Computed values

With a mean-field microkinetic model on optB88-vdW//rev-vdW-DF2 (worse than guessing on published processes), we obtain for thermal ALD of Ir on Ir(111) from Ir(CH2CHCH2)(CO)3, then H2O2 (doses: 10 Pa for 2 s then 100 Pa for 10 s, with 5 s purges) (remark: this model missed its lab check; the model has no sink for the precursor's carbon, so any that stays limits growth; unlimited, CVD-like growth from an endless supply of gas, with solid C favoured; not yet steady) a net Ir growth per cycle (100 °C) of 1.1 atoms/nm².